crystal	symmetry	system	theory	remark	result
A-type lutetia	P-3m1, No. 164	(0001) face, film 5.7 angstroms in thickness	PBE+D3(BJ)	doubtful: it includes the strain energy of another functional's geometry	surface energy 1.0 J/m2
InGaAsP	Pmc21, No. 26	-	GGA-PBE	-	atomic volume 25 Å³ per atom
cubic STO	-	neutral vacant Sr site (VSr), supercell size: 40 atoms	optB88-vdW	doubtful	net spin magnetic moment per cell 0.102 μ_B; maximum local spin moment 0.005 μ_B
AgGaSeTe	Cm	(010) surface, 4.0 Å film	GGA-PBEsol	doubtful: the cells may differ in a second way, such as a distortion that only some of them made, so their differences needn't come from the stated change	surface energy 0.4 J/m2
KFe2S3	Cmcm, No. 63	Cl replacing S (ClS) (4-fold site), substituted fraction x = 1/12	GGA-PBEsol	doubtful	unit-cell edge length a 8.864 Å; b 10.89 Å; lattice parameter c 5.113 Å; mean distance between the dopant and its 4 nearest neighbours 2.405 Å; relative variation of the volume per atom 6.415 %
LaCu2Si2	I4/mmm, No. 139	(100) face, film 4.1 angstroms in thickness	GGA-PBE	doubtful: it includes the strain energy of another functional's geometry	surface energy 1.4 J/m2
TiWAlC	P-3m1, No. 164	Zn replacing Al (ZnAl), x_Zn = 25%	LDA	-	electronic DOS in a window of about ±0.4 eV centered on the Fermi energy 0.417 states/eV per atom
Ni2GeSi	Pmc21, No. 26	(010) face, film 5.6 angstroms in thickness	optB86b-vdW	-	work function φ 4.6 eV
MgCdZn2Se4	Pm, No. 6	-	GGA-PBE	-	directionally averaged hole effective mass (harmonic mean) 0.322 m0; formation energy referenced to the P3m1 phases of CdZnSe2 and MgZnSe2 0.086 meV per atom
ZrTa2C3	P-3m1	-	r²SCAN	-	electronic DOS in a window of about ±0.4 eV centered on the Fermi energy 0.271 states/eV per atom
NbWO4	P-421m, No. 113	-	LAK	-	electronic DOS in a window of about ±0.4 eV centered on the Fermi energy 0.340 states/eV per atom
Al4P2AsSb	R3m	(11-20) surface, 8.0 Å film	r²SCAN+rVV10	-	E_vac − E_CBM 4.2 eV